crystal	space group	case	theory	calculated band gap [eV]
SnGeN2	Ima2	(010) surface, 11.7 Å film	PBE0@PBE	1.90